| formula | symmetry | system | theory | effective mass of electrons [m0] |
|---|---|---|---|---|
| Sn<sub>3</sub>CdO<sub>4</sub> | C2/m | constrained to the Sn<sub>3</sub>GeO<sub>4</sub> lattice | rev-vdW-DF2 | 0.78 |
| ordered Cd<sub>0.5</sub>Zn<sub>0.5</sub>Se | P-4m2 | - | PBE+D4+SOC | 0.07 |
| BaSr2Hf3O9 | Cmmm | - | WC | 0.46 |
| orthorhombic MgGeN2 | Pna21 | -3% biaxial strain in the (001) plane, other dimensions held | r2SCAN+rVV10 | 0.28 |